Calculated properties

| Crystal | Symmetry | Functional | Result |
|---|---|---|---|
| Sr2GdBiO6 | P21/c | r²SCAN | formation enthalpy -2.6 eV per atom |
| tetragonal BeTa2 | I4/mcm, tetragonal | r²SCAN | V_zz at the Ta nucleus 19.5 ×10²¹ V/m²; EFG asymmetry parameter η at the Ta site 0.32; absolute value of eQV_zz/h at the tantalum nucleus 1491 MHz; highest pure quadrupole resonance frequency of tantalum 316 MHz; V_zz at the Be nucleus 0.19 ×10²¹ V/m²; EFG asymmetry parameter η at the Be site 0.00 |
| monoclinic AuRb6I3Cl2 | C2/m, monoclinic | r2SCAN+rVV10 | E above hull 34 meV/atom; crystal binding energy relative to isolated atoms 2.94 eV per atom; mass per unit volume 3.80 g/cm^3; ΔH_f (incl. SOC) -1.607 eV per atom |
| Ba3SrMg2Te2O12 | R3m | r²SCAN | number of electrons in occupied 2p states per O atom 5.3; O 2p-band center vs. VBM (occupied states) -1.99 eV |